{"formula": "MgTi2O2(PO4)2", "sg": "P21/c", "case": "Al on Ti's site", "xc": "r2SCAN with HSE06 band edges", "unpaired-spin count for q = +2": 1, "unpaired-spin count for q = +1": 0.00, "unpaired-spin count for q = 0": 1, "unpaired-spin count for q = -1": 0.00}
{"formula": "beta-lead(II) oxide", "case": "Tl_Pb", "xc": "r2SCAN+rVV10 with HSE06 band edges", "unpaired-spin count for q = +1": 0.00, "unpaired-spin count for q = 0": 1, "unpaired-spin count for q = -1": 0.00}